DFT results

Compound & Symmetry & System & Theory & Remark & Result \\
\hline
TaB2 & P-3m1 & Ba substituting for Ta, 1 in 18 & mBEEF & - & mean density of states in a window of roughly ±0.4 eV centred on E$_{F}$ 0.295 states/eV per atom \\
LaCo$_{2}$Zn$_{5}$ & Immm & neutral vacant La site, 32-atom simulation cell & BEEF-vdW & - & mean density of states in a window of roughly ±0.4 eV centred on E$_{F}$ 0.674 states/eV per atom \\
PtCu$_{6}$Zn & P$\bar{6}$m2 & Ag on the Cu site (site 1 of 2), 1/18 substitution & PBEsol & - & mean density of states in a window of roughly ±0.4 eV centred on E$_{F}$ 0.347 states/eV per atom \\
WPO$_{5}$ & C2/c & - & WC & - & mean density of states in a window of roughly ±0.4 eV centred on E$_{F}$ 0.404 states/eV per atom \\
TaS$_{2}$ & R$\bar{3}$m & Ru on the Ta site, with 25% ruthenium & TM & - & mean density of states in a window of roughly ±0.4 eV centred on E$_{F}$ 0.531 states/eV per atom; degree of spin polarisation around E$_{F}$ -11.32 %; total magnetization of the cell 1.756 μ_B; maximum site-projected spin moment 1.200 μ_B \\
Hf$_{2}$Mn$_{3}$Fe & R$\bar{3}$m & neutral Hf-on-Fe antisite defect, 24-atom simulation cell & HSE12 & doubtful: the average over energy may be far from the value at the Fermi level itself, and can even change the other way & mean density of states in a window of roughly ±0.4 eV centred on E$_{F}$ 0.368 states/eV per atom \\
BaCa$_{3}$Ir & R$\bar{3}$m & - & r2SCAN+SOC & - & mean density of states in a window of roughly ±0.4 eV centred on E$_{F}$ 0.722 states/eV per atom \\
W$_{5}$Mo & P4/mmm & vanadium on the W site (site 3 of 3), 1/20 substitution & r2SCAN+SOC & - & mean density of states in a window of roughly ±0.4 eV centred on E$_{F}$ 0.420 states/eV per atom \\
Ca2Pt3PdAl4 & P-4m2 & neutral Ca-on-Al antisite (site 3 of 3), 30-atom cell & HISS & - & mean density of states in a window of roughly ±0.4 eV centred on E$_{F}$ 0.343 states/eV per atom \\
IrCu$_{7}$ & Fm$\bar{3}$m & neutral vacant Ir site, 32-atom simulation cell & SOGGA & - & mean density of states in a window of roughly ±0.4 eV centred on E$_{F}$ 0.495 states/eV per atom \\
La$_{5}$Zn$_{2}$Sn & I4/mcm & neutral vacant La site (14-fold site), 32-atom simulation cell & MS-PBEl & - & mean density of states in a window of roughly ±0.4 eV centred on E$_{F}$ 1.211 states/eV per atom \\
Co$_{4}$Si$_{5}$ & P2$_{1}$/m & Au on the Co site (site 1 of 4), 1/16 substitution & OFR2 & - & mean density of states in a window of roughly ±0.4 eV centred on E$_{F}$ 0.271 states/eV per atom \\
ScNbAs & P4/nmm & Zr on the Sc site, 1/8 substitution & optB88-vdW & - & mean density of states in a window of roughly ±0.4 eV centred on E$_{F}$ 0.597 states/eV per atom \\
Rh$_{2}$PtCuAl$_{8}$ & C222 & Pd on the Cu site, 1/4 substitution & HSE06 & - & mean density of states in a window of roughly ±0.4 eV centred on E$_{F}$ 0.326 states/eV per atom \\
Sc$_{2}$Pt$_{3}$Sn & P$\bar{3}$m1 & Al on the Sn site, 1/6 substitution & r2SCAN+SOC & - & mean density of states in a window of roughly ±0.4 eV centred on E$_{F}$ 0.458 states/eV per atom \\
Ca$_{2}$LaRh & Cmcm & Ru on the Rh site, 1/6 substitution & HSE06 & - & mean density of states in a window of roughly ±0.4 eV centred on E$_{F}$ 0.592 states/eV per atom \\